Simulation summary

formula	space group	case	functional	net magnetic moment μ [μB per atom]
CuAlCr4S8	F-43m	+1% uniaxial strain along [111]	DFT (PBE)	0.9